Relaxed structures from a DFT study of these cases:
- C on O's site with added H near the interface of amorphous Al2O3 on amorphous InGa3Zn2O8
- C on O's site near the interface of amorphous Al2O3 on amorphous InGa3Zn2O8

They can include metastable forms and reference structures, such as a clean host or a free molecule. Learned potentials proposed many of the starting structures, and made any amorphous part.

A periodic cell (Al52CGa30HIn10O157Zn20, charge +2, net moment 1 μB), relaxed in r2SCAN:
271
Lattice="11 0 0 0 11 0 0 0 25.3497" pbc="T T T"
Ga 8.294 3.896 0.228
O 7.792 9.381 0.194
O 0.249 9.903 0.247
In 2.484 3.904 0.419
O 5.545 7.17 0.63
Zn 7.383 0.312 0.664
Zn 3.571 0.684 0.704
Ga 9.533 9.121 0.872
Ga 5.5 5.232 1.007
Ga 3.436 7.342 0.998
O 3.642 5.466 1.141
O 8.898 5.478 1.072
O 5.761 3.217 1.207
In 10.947 6.203 1.218
O 1.498 7.73 1.169
O 9.011 2.83 1.557
O 0.352 0.993 1.718
O 2.97 2.298 1.684
Zn 10.95 2.876 1.652
Zn 1.432 9.691 1.849
O 3.284 10.101 1.756
O 8.936 10.557 2.102
O 6.234 0.407 2.265
O 0.755 4.484 2.301
O 9.812 7.812 2.254
Ga 6.008 2.172 2.668
Zn 8.227 6.425 2.67
O 5.956 5.541 2.843
O 3.919 7.786 2.806
Ga 10.246 0.407 3.085
O 7.209 7.999 3.103
Zn 8.771 3.713 3.209
Ga 2.812 2.039 3.468
Ga 5.588 7.307 3.482
O 0.351 9.86 3.533
Ga 3.861 9.863 3.47
In 7.28 10.015 3.473
O 0.87 6.731 3.849
O 4.61 2.638 3.916
O 7.287 2.62 3.91
Ga 10.645 8.105 3.876
Zn 4.751 4.687 4.052
Ga 1.184 4.82 4.066
O 2.957 0.388 4.199
O 9.991 1.889 4.209
O 8.742 5.3 4.211
Zn 2.707 7.138 4.328
O 5.422 9.63 4.431
O 1.697 2.948 4.58
O 3.016 5.229 4.746
O 8.627 10.74 4.934
O 2.942 8.906 5.017
Zn 1.556 10.321 4.999
Ga 8.269 1.587 5.111
O 5.137 7.088 5.314
Ga 5.355 2.499 5.641
O 10.032 8.153 5.568
Zn 10.822 2.807 5.806
O 5.812 4.29 5.803
O 0.439 4.724 5.815
O 6.554 1.158 5.948
Ga 4.566 8.771 5.996
In 7.863 4.97 6.081
O 8.763 2.883 6.435
In 2.38 4.037 6.546
Zn 10.783 6.489 6.469
In 9.117 9.633 6.709
Zn 4.823 5.856 6.815
O 1.032 10.591 6.778
O 3.934 2.367 6.882
O 4.428 10.437 7.003
Zn 2.442 0.868 7.184
O 1.412 7.308 7.177
O 7.088 9.266 7.196
Ga 6.228 10.878 7.229
O 9.199 5.867 7.34
O 1.163 2.445 7.388
Ga 0.997 8.997 7.687
O 4.374 7.99 7.825
O 6.485 5.898 7.851
O 3.335 5.212 8.029
O 9.196 0.281 8.101
In 8.286 2.166 8.389
O 10.267 8.83 8.352
O 6.274 1.19 8.607
Ga 4.586 1.986 8.645
Zn 2.67 7.045 8.643
In 6.371 7.89 8.756
Ga 3.997 9.775 8.764
Zn 9.305 5.081 9.028
O 3.321 0.721 9.065
O 2.226 9.275 9.066
Ga 0.7 2.598 9.17
O 9.999 3.208 9.324
Ga 6.165 4.847 9.34
O 4.866 3.487 9.594
O 7.677 3.903 9.573
O 5.594 9.674 9.686
Ga 9.8 0.018 9.867
Ga 9.713 7.963 9.872
O 1.795 3.859 10.004
Ga 3.485 4.678 10.004
O 7.954 7.472 9.981
O 0.457 0.953 10.099
O 4.993 6.099 10.12
O 10.235 6.244 10.314
Zn 1.999 10.815 10.358
Zn 6.488 0.235 10.504
O 8.357 1.092 10.493
O 2.173 6.821 10.608
O 10.04 9.501 10.927
In 0.795 5.272 11.244
In 8.854 2.961 11.349
H 3.366 1.664 11.505
O 3.036 9.816 11.594
Zn 8.096 6.562 11.754
O 3.641 4.79 11.945
Ga 2.273 8.197 11.925
O 5.551 0.848 12.028
Ga 4.678 6.38 11.965
O 10.79 3.389 12.069
O 8.266 4.716 12.248
C 2.628 1.354 12.278
Ga 0.655 1.688 12.411
O 6.291 7.013 12.442
O 10.341 0.489 12.895
Ga 10.039 9.453 12.88
O 3.632 7.49 12.989
O 8.634 8.116 12.963
O 0.699 8.359 13.007
Zn 4.432 10.302 12.987
O 3.083 0.873 13.315
O 0.609 5.588 13.283
Ga 6.268 1.817 13.365
O 8.134 2.145 13.537
O 6.026 3.64 13.591
Zn 4.134 4.089 13.639
Ga 6.904 8.254 13.665
Al 7.815 4.119 13.844
O 6.284 9.985 13.864
O 1.038 2.571 13.998
Al 0.07 4.045 13.958
Al 0.713 7.06 14.247
Ga 9.416 0.855 14.639
O 9.463 4.087 14.71
O 3.462 9.398 14.694
O 9.645 9.959 14.664
O 7.463 5.608 14.829
Al 3.799 7.6 14.885
O 4.216 5.714 14.972
O 5.487 1.371 15.075
O 2.127 6.843 15.225
O 5.811 7.606 15.15
O 3.277 3.4 15.342
O 10.376 7.18 15.36
Al 6.312 10.832 15.423
Al 5.853 5.778 15.645
Al 2.307 10.287 15.604
Al 1.419 2.481 15.724
O 0.88 4.293 15.721
Al 2.561 5.123 15.742
Al 8.829 6.372 15.729
O 7.926 0.378 15.907
O 2.275 0.97 15.981
O 10.447 1.88 15.96
Al 10.002 8.875 16.016
Al 4.754 2.686 16.095
O 8.315 8.084 16.15
O 0.769 9.514 16.075
Al 9.666 3.478 16.446
O 5.783 4.101 16.456
O 5.702 9.726 16.63
Al 6.658 8.159 16.757
O 8.028 2.829 17.042
O 8.942 5.131 17.012
O 3.978 7.675 17.02
O 6.62 6.322 17.257
Al 7.249 4.396 17.421
O 2.896 10.166 17.399
Al 7.952 1.146 17.504
O 2.599 5.234 17.516
O 4.355 1.927 17.615
Al 4.343 9.263 17.632
O 1.576 2.568 17.7
Al 1.116 9.557 17.826
Al 2.708 1.072 17.858
Al 2.832 6.872 18.1
O 10.239 9.08 18.115
O 10.366 3.456 18.181
Al 1.224 4.312 18.297
O 1.45 7.93 18.332
O 6.56 0.528 18.389
O 9.42 0.783 18.437
O 0.98 0.194 18.527
Al 10.967 1.777 18.46
O 0.163 5.722 18.544
O 6.869 8.486 18.518
Al 9.505 5.034 18.938
Al 7.277 6.769 18.981
Al 10.772 7.396 19
O 7.522 4.736 19.139
O 9.024 6.834 19.118
Al 5.184 1.506 19.188
Al 9.529 10.257 19.341
O 4.634 9.32 19.404
O 3.411 0.885 19.587
Al 6.456 9.955 19.57
O 3.525 6.732 19.713
O 1.928 4.234 20.022
O 0.532 1.888 20.184
O 6.023 2.794 20.171
O 6.005 6.388 20.159
O 8.075 10.198 20.265
Al 1.065 0.159 20.447
Al 6.18 4.607 20.548
O 5.621 0.347 20.612
Al 4.909 7.752 20.563
O 2.166 9.739 20.55
O 9.857 4.686 20.659
O 0.2 7.461 20.715
O 10.546 10.288 20.741
Al 3.843 10.484 20.694
Al 2.999 5.452 20.797
Al 1.36 3.013 21.201
O 6.276 8.794 21.22
O 4.411 4.532 21.355
Al 6.63 1.66 21.55
Al 1.759 8.155 21.512
Al 0.114 5.785 21.562
O 3.668 8.248 21.804
O 8.309 2.338 21.931
O 1.888 6.258 21.901
Al 7.657 9.632 21.902
O 7.23 4.841 22.036
Al 8.899 4.186 22.078
O 1.052 0.422 22.246
O 2.731 2.424 22.211
O 0.513 3.99 22.369
O 3.926 10.925 22.506
Al 4.175 3.345 22.648
Al 10.674 10.2 22.574
O 9.135 9.06 22.707
O 7.045 0.12 22.759
O 9.83 5.948 22.813
O 5.653 2.405 22.855
Al 2.509 0.83 23.047
O 0.875 8.845 23.011
O 5.049 6.414 23.256
Al 6.598 5.754 23.422
Al 4.23 7.906 23.434
Al 9.295 7.451 23.521
Al 5.401 10.825 23.525
Al 8.719 1.713 23.555
O 10.031 0.54 23.878
O 9.311 3.574 23.887
Al 0.08 3.98 24.042
O 7.601 7.128 23.96
O 5.46 9.117 24.012
O 4.057 3.458 24.41
O 2.934 8.023 24.61
O 2.145 0.543 24.706
Al 5.719 2.598 24.77
O 6.649 4.592 24.808
Al 1.103 8.395 24.758
O 7.538 1.954 24.871
O 5.188 0.83 24.961
O 0.589 2.614 25.046
O 0.927 5.188 24.975
O 10.309 7.714 24.95
Al 6.608 8.192 25.018
Al 0.436 0.759 25.22

A periodic cell (Al52CGa30HIn10O157Zn20, charge +3), relaxed in r2SCAN:
271
Lattice="11 0 0 0 11 0 0 0 25.3497" pbc="T T T"
Ga 8.33 3.834 0.161
O 7.772 9.372 0.23
O 0.266 9.897 0.269
In 2.505 3.89 0.367
Zn 7.231 0.268 0.639
Zn 3.576 0.706 0.696
O 5.586 7.16 0.698
Ga 9.53 9.141 0.874
Ga 5.528 5.217 0.99
Ga 3.442 7.302 1.003
O 8.861 5.43 1.125
O 5.751 3.203 1.205
O 3.662 5.434 1.151
In 10.907 6.196 1.193
O 1.5 7.707 1.193
O 9.039 2.811 1.543
Zn 10.979 2.899 1.616
O 0.371 1.013 1.691
O 2.955 2.32 1.702
Zn 1.465 9.657 1.848
O 3.272 10.221 1.887
O 8.938 10.538 2.151
O 6.209 0.427 2.316
O 9.801 7.817 2.265
O 0.665 4.528 2.365
Zn 8.207 6.498 2.64
Ga 6.031 2.206 2.68
O 3.908 7.798 2.804
O 5.958 5.533 2.856
Ga 10.276 0.429 3.034
Zn 8.734 3.858 3.072
O 7.185 8.023 3.188
Ga 2.8 2.084 3.485
Ga 5.562 7.298 3.455
O 0.358 9.871 3.527
In 7.277 10.038 3.492
Ga 3.872 10.009 3.578
O 4.615 2.691 3.92
O 7.333 2.697 3.88
Ga 10.621 8.138 3.882
Zn 4.689 4.723 4.005
O 0.86 6.784 3.963
Ga 1.151 4.878 4.099
O 8.77 5.369 4.185
O 10.052 1.812 4.261
Zn 2.712 7.2 4.309
O 2.944 0.498 4.366
O 5.426 9.757 4.537
O 1.702 3.017 4.603
O 3.012 5.282 4.781
O 2.94 8.967 5.033
Zn 1.499 10.336 5.003
O 8.522 10.772 5.016
Ga 8.302 1.646 5.066
O 5.113 7.153 5.319
Ga 5.361 2.604 5.635
O 10.03 8.226 5.586
Zn 10.871 2.811 5.785
O 5.846 4.375 5.799
O 6.561 1.283 5.929
O 0.435 4.761 5.868
In 7.9 5.014 6.027
Ga 4.546 8.815 6.023
O 8.78 2.943 6.405
Zn 10.803 6.56 6.465
In 2.375 4.102 6.566
In 9.103 9.679 6.73
Zn 4.854 5.901 6.794
O 1.094 10.652 6.804
O 3.967 2.457 6.899
O 4.409 10.514 7.041
Zn 2.537 0.919 7.087
Ga 6.211 10.961 7.12
O 1.402 7.391 7.24
O 9.182 5.948 7.304
O 7.082 9.376 7.32
O 1.21 2.473 7.398
Ga 1.024 9.089 7.743
O 6.478 5.999 7.875
O 4.374 8.096 7.875
O 9.303 0.371 8.049
O 3.358 5.282 8.022
In 8.323 2.209 8.338
O 10.279 8.95 8.384
O 6.282 1.232 8.56
Ga 4.608 2.055 8.66
Zn 2.689 7.109 8.659
In 6.341 7.963 8.829
Ga 4.001 9.865 8.806
Zn 9.319 5.135 8.977
O 3.345 0.809 9.094
O 2.229 9.387 9.141
Ga 0.703 2.66 9.16
O 10.005 3.272 9.269
Ga 6.175 4.915 9.33
O 7.675 3.939 9.509
O 4.883 3.555 9.601
Ga 9.831 0.037 9.822
Ga 9.755 8.018 9.878
O 5.51 9.707 9.901
O 1.796 3.937 9.965
Ga 3.494 4.738 9.993
O 7.986 7.568 9.969
O 4.996 6.15 10.131
O 0.448 1.058 10.191
O 10.302 6.295 10.214
Zn 6.551 0.357 10.412
O 8.38 1.127 10.395
Zn 2.064 10.982 10.397
O 2.194 6.907 10.612
O 10.085 9.556 10.935
In 0.808 5.323 11.225
In 8.806 3.023 11.304
Zn 8.082 6.65 11.721
O 3.057 9.904 11.659
O 5.447 0.995 11.864
O 3.558 4.889 11.927
Ga 2.257 8.251 11.947
O 10.777 3.335 12.014
Ga 4.656 6.429 11.981
O 8.311 4.841 12.171
Ga 0.481 1.599 12.359
O 6.267 7.106 12.378
Zn 4.824 10.187 12.374
C 2.069 0.461 12.929
O 10.067 0.516 12.913
O 0.656 8.269 12.947
Ga 10.024 9.457 12.902
O 3.658 7.616 13.011
O 8.632 8.15 12.955
H 3.079 0.868 13.11
Ga 6.154 1.996 13.212
O 7.965 2.348 13.204
O 0.558 5.53 13.241
O 5.928 3.808 13.503
Zn 4.034 4.14 13.615
Al 7.809 4.173 13.738
Ga 6.92 8.224 13.691
O 6.28 9.984 13.687
O 1.586 10.669 13.771
O 1.135 2.513 13.892
Al 0.068 3.961 13.902
Al 0.667 6.991 14.216
O 9.45 3.952 14.637
O 9.763 9.863 14.729
Ga 9.56 0.71 14.759
O 7.5 5.632 14.771
O 5.471 1.41 14.926
Al 3.789 7.512 14.895
O 4.232 5.703 14.955
O 2.111 6.781 15.146
O 5.849 7.597 15.137
O 3.556 9.3 15.162
Al 6.342 10.877 15.239
O 3.275 3.395 15.321
O 10.386 7.114 15.381
Al 2.149 10.307 15.47
O 0.871 4.235 15.64
Al 5.888 5.76 15.622
Al 1.466 2.456 15.69
Al 2.536 5.099 15.745
O 7.945 0.436 15.777
Al 8.813 6.372 15.758
O 10.532 1.84 15.934
O 2.347 0.961 15.965
Al 4.769 2.682 16.056
Al 10.069 8.795 16.116
O 8.344 8.084 16.151
O 0.787 9.45 16.166
Al 9.69 3.447 16.409
O 5.824 4.081 16.404
O 5.845 9.769 16.509
Al 6.697 8.164 16.778
Al 4.213 9.293 16.904
O 8.054 2.792 17.012
O 8.969 5.083 16.968
O 4.058 7.565 16.987
O 6.682 6.299 17.22
Al 7.281 4.36 17.404
Al 7.953 1.112 17.461
O 2.594 5.226 17.502
O 2.901 10.194 17.506
O 4.392 1.914 17.569
O 1.6 2.549 17.687
Al 2.748 1.048 17.856
Al 1.214 9.532 17.898
Al 2.909 6.861 18.123
O 10.263 9.017 18.137
O 10.368 3.409 18.16
O 6.569 0.519 18.348
Al 1.27 4.274 18.337
O 1.489 7.87 18.33
O 9.427 0.722 18.371
Al 10.978 1.744 18.463
O 6.932 8.472 18.509
O 0.967 0.179 18.551
O 0.185 5.657 18.579
Al 9.523 4.98 18.956
Al 7.311 6.756 18.972
Al 10.809 7.347 19.002
O 7.544 4.713 19.119
O 9.059 6.782 19.098
Al 5.201 1.494 19.157
Al 9.528 10.212 19.324
O 4.684 9.302 19.46
Al 6.425 9.937 19.512
O 3.453 0.908 19.585
O 3.561 6.688 19.727
O 1.985 4.194 20.035
O 6.011 2.825 20.125
O 6.031 6.394 20.143
O 0.53 1.879 20.193
O 8.061 10.157 20.231
Al 1.049 0.143 20.455
Al 6.19 4.628 20.534
Al 4.922 7.788 20.528
O 2.157 9.723 20.539
O 5.693 0.373 20.615
Al 3.855 10.448 20.623
O 9.852 4.64 20.686
O 0.219 7.442 20.715
O 10.526 10.281 20.744
Al 3.024 5.437 20.824
Al 1.381 2.987 21.209
O 6.292 8.743 21.319
O 4.442 4.534 21.394
Al 6.618 1.712 21.468
Al 1.778 8.123 21.511
Al 0.123 5.764 21.568
O 3.661 8.188 21.816
O 8.295 2.289 21.932
O 1.894 6.231 21.908
Al 7.691 9.587 21.867
O 7.235 4.813 22.033
Al 8.891 4.108 22.099
O 2.75 2.382 22.21
O 1.056 0.389 22.256
O 0.552 3.979 22.371
O 3.956 10.886 22.472
Al 4.19 3.305 22.635
Al 10.687 10.155 22.568
O 9.155 9.028 22.7
O 7.163 0.094 22.828
O 5.662 2.347 22.842
O 9.885 5.967 22.827
Al 2.534 0.779 23.027
O 0.89 8.815 23.023
Al 6.616 5.731 23.422
O 5.06 6.396 23.377
Al 4.238 7.895 23.437
Al 8.527 1.382 23.469
Al 9.31 7.437 23.524
Al 5.427 10.802 23.491
O 10.011 0.461 23.867
O 9.311 3.647 23.883
Al 0.068 3.979 24.026
O 7.624 7.096 23.987
O 5.459 9.111 24.039
O 4.077 3.415 24.4
O 2.952 8.023 24.644
O 2.167 0.523 24.699
Al 5.741 2.59 24.76
O 6.654 4.548 24.802
Al 1.112 8.382 24.767
O 7.544 1.923 24.865
O 5.226 0.792 24.966
O 0.605 2.605 25.022
O 0.928 5.166 25
O 10.301 7.718 24.977
Al 6.609 8.162 25.014
Al 0.44 0.752 25.187

A periodic cell (Al52CGa30HIn10O157Zn20, charge +1), relaxed in r2SCAN:
271
Lattice="11 0 0 0 11 0 0 0 25.3497" pbc="T T T"
Ga 8.345 3.865 0.212
O 7.805 9.364 0.232
O 0.262 9.895 0.276
In 2.516 3.897 0.415
Zn 7.413 0.313 0.697
Zn 3.592 0.652 0.692
O 5.604 7.158 0.751
Ga 9.547 9.108 0.888
Ga 5.523 5.23 1.056
O 8.883 5.455 1.122
Ga 3.418 7.325 1.074
O 3.656 5.452 1.189
In 10.917 6.185 1.189
O 1.48 7.712 1.218
O 5.756 3.204 1.255
O 9.021 2.804 1.582
O 0.349 0.987 1.745
O 2.98 2.284 1.685
Zn 10.965 2.881 1.658
O 3.279 10.097 1.79
Zn 1.429 9.692 1.881
O 8.933 10.55 2.116
O 6.215 0.394 2.249
O 0.714 4.517 2.334
O 9.802 7.794 2.274
Ga 5.978 2.143 2.705
Zn 8.21 6.398 2.7
O 5.919 5.525 2.929
O 3.893 7.78 2.881
Ga 10.229 0.41 3.107
Zn 8.742 3.637 3.245
O 7.213 7.949 3.253
In 7.242 9.992 3.443
Ga 2.783 2.025 3.465
Ga 3.83 9.844 3.519
Ga 5.558 7.294 3.572
O 0.332 9.856 3.563
Ga 10.635 8.107 3.889
O 7.254 2.544 3.968
O 4.588 2.582 3.975
O 0.897 6.774 3.98
Zn 4.715 4.612 4.074
Ga 1.176 4.855 4.084
O 2.909 0.384 4.205
O 8.709 5.238 4.228
O 9.938 1.852 4.269
O 5.408 9.67 4.438
O 1.668 2.971 4.544
Zn 2.74 7.17 4.504
O 3.014 5.223 4.805
O 8.572 10.706 4.908
Zn 1.542 10.308 5.035
O 2.976 8.954 5.128
Ga 8.2 1.526 5.211
O 5.057 7.155 5.409
O 9.918 8.12 5.548
Ga 5.33 2.418 5.722
Zn 10.829 2.781 5.779
O 5.781 4.238 5.83
O 0.407 4.722 5.823
O 6.531 1.109 6.125
In 7.803 4.944 6.075
Ga 4.67 8.922 6.122
Zn 10.711 6.468 6.433
O 8.723 2.893 6.465
In 2.346 4.014 6.56
In 8.821 9.489 6.619
Zn 4.769 5.825 6.79
O 0.957 10.679 6.767
O 3.876 2.414 6.926
O 6.784 9.127 7.021
Zn 2.509 0.771 7.238
O 1.207 7.425 7.22
O 4.362 10.523 7.156
O 1.134 2.448 7.338
O 9.099 5.917 7.314
Ga 6.213 10.875 7.596
Ga 0.837 9.127 7.715
O 6.402 5.88 7.854
O 8.591 0.183 7.984
O 3.249 5.304 7.98
O 4.271 8.109 8.02
In 8.18 2.26 8.406
O 10.07 9.076 8.39
Zn 2.578 7.144 8.543
O 6.163 1.476 8.701
Ga 4.428 2.084 8.749
In 6.257 7.862 8.788
Zn 9.17 5.18 9.034
Ga 0.592 2.613 9.094
O 2.008 9.341 9.129
Ga 3.923 9.792 9.103
O 3.241 0.761 9.157
O 9.921 3.322 9.302
Ga 6.054 4.866 9.366
O 5.86 9.964 9.402
O 4.675 3.637 9.624
O 7.591 3.976 9.624
Ga 9.632 10.932 9.604
O 0.219 0.885 9.657
O 1.699 3.883 9.939
O 7.906 7.465 9.939
Ga 9.645 8.033 9.887
Ga 3.323 4.885 10.017
O 5.018 6.224 10.135
O 10.254 6.336 10.21
O 8.359 1.146 10.402
Zn 1.741 10.826 10.385
Zn 6.506 0.459 10.516
O 2.202 6.686 10.518
O 9.919 9.575 10.916
O 3.774 9.26 11.029
In 0.668 5.228 11.205
In 8.866 2.974 11.349
Zn 8.066 6.614 11.743
Ga 2.388 8.215 11.745
H 2.996 1.242 11.89
O 5.394 0.994 11.96
O 3.615 4.894 11.953
Ga 4.675 6.455 11.976
C 2.171 0.557 12.119
O 10.817 3.316 12.087
O 8.408 4.824 12.221
O 6.288 7.061 12.449
Ga 0.643 1.626 12.542
Zn 4.513 10.297 12.585
O 8.632 8.164 12.938
O 0.775 8.359 12.853
Ga 10.009 9.498 12.851
O 10.183 0.545 13.014
O 3.596 7.55 13.032
O 7.978 2.334 13.244
O 0.578 5.561 13.24
Ga 6.156 2.009 13.255
O 2.59 10.737 13.261
O 5.959 3.822 13.562
Zn 4.051 4.159 13.632
Ga 6.91 8.292 13.663
O 6.262 10.031 13.719
Al 7.844 4.164 13.768
O 1.126 2.57 14.037
Al 0.1 4.013 13.968
Al 0.745 7.066 14.141
O 9.482 3.95 14.684
O 9.726 9.87 14.703
Ga 9.604 0.731 14.815
O 7.543 5.626 14.802
Al 3.79 7.499 14.88
O 5.511 1.443 14.984
O 4.254 5.71 14.995
Al 2.203 10.423 15.005
O 5.878 7.614 15.136
O 3.563 9.296 15.121
O 2.12 6.792 15.168
O 10.433 7.166 15.301
Al 6.39 10.912 15.258
O 3.297 3.419 15.372
Al 5.922 5.785 15.625
O 0.883 4.278 15.744
Al 8.873 6.403 15.73
O 7.985 0.478 15.815
Al 1.541 2.476 15.762
Al 2.556 5.132 15.789
O 2.36 0.908 15.931
O 0.897 9.555 15.95
O 10.555 1.835 16.055
Al 4.809 2.721 16.085
Al 10.119 8.824 16.065
O 8.384 8.089 16.151
Al 9.759 3.493 16.45
O 5.863 4.112 16.439
O 5.869 9.799 16.508
Al 6.722 8.186 16.761
Al 4.21 9.336 16.786
O 9.032 5.143 16.985
O 4.097 7.611 16.986
O 8.111 2.856 17.06
O 6.709 6.331 17.233
Al 7.329 4.428 17.415
Al 8.003 1.173 17.478
O 2.648 5.269 17.545
O 4.42 1.943 17.588
O 3.051 10.216 17.64
O 1.674 2.554 17.685
Al 1.33 9.608 17.696
Al 2.806 1.025 17.862
O 10.313 9.077 18.015
Al 2.956 6.925 18.137
O 10.449 3.454 18.188
O 1.524 7.949 18.226
O 6.601 0.577 18.34
Al 1.294 4.305 18.334
O 9.448 0.749 18.414
Al 0.024 1.75 18.419
O 1.019 0.182 18.501
O 6.962 8.525 18.489
O 0.232 5.718 18.566
Al 9.567 5.057 18.952
Al 7.351 6.815 18.973
Al 10.881 7.418 18.951
O 7.598 4.786 19.131
O 9.109 6.869 19.094
Al 5.229 1.556 19.18
Al 9.558 10.201 19.297
Al 6.47 10.032 19.429
O 3.502 0.957 19.625
O 4.799 9.333 19.622
O 3.554 6.757 19.766
O 1.985 4.216 20.048
O 6.05 2.896 20.124
O 6.054 6.44 20.133
O 0.582 1.87 20.158
O 8.079 10.1 20.224
Al 1.092 0.133 20.422
O 5.78 0.444 20.624
Al 6.227 4.69 20.551
Al 4.986 7.826 20.642
O 2.227 9.748 20.58
O 9.882 4.691 20.67
O 0.3 7.484 20.669
O 10.565 10.27 20.712
Al 3.902 10.499 20.656
Al 3.03 5.467 20.826
Al 1.381 2.989 21.211
O 4.457 4.577 21.4
Al 6.646 1.798 21.486
Al 0.139 5.81 21.539
Al 1.832 8.146 21.528
O 6.337 8.642 21.561
O 1.891 6.223 21.932
O 3.676 8.167 21.894
Al 7.711 9.59 21.889
O 8.329 2.331 21.963
Al 8.953 4.189 22.133
O 7.269 4.858 22.053
O 1.08 0.412 22.232
O 2.763 2.421 22.232
O 0.499 3.943 22.374
O 4.001 10.923 22.484
Al 10.723 10.169 22.556
Al 4.201 3.359 22.662
O 9.195 9.05 22.704
O 9.872 6.014 22.77
O 7.19 0.102 22.858
O 5.694 2.432 22.852
Al 2.552 0.799 23.03
O 0.923 8.834 23.031
O 5.076 6.382 23.439
Al 8.529 1.374 23.474
Al 6.638 5.734 23.471
Al 9.312 7.458 23.53
Al 4.26 7.885 23.508
Al 5.456 10.793 23.532
O 10.031 0.475 23.863
O 9.322 3.727 23.93
O 7.645 7.096 24.037
Al 0.09 3.946 24.051
O 5.438 9.125 24.142
O 4.083 3.454 24.425
O 2.156 0.52 24.693
O 2.95 8.001 24.685
Al 5.749 2.614 24.789
O 6.661 4.544 24.847
Al 1.127 8.386 24.783
O 5.201 0.844 24.941
O 7.57 1.927 24.88
O 0.951 5.154 24.989
O 10.328 7.708 24.968
O 0.588 2.587 25.067
Al 6.62 8.162 25.064
Al 0.44 0.744 25.216
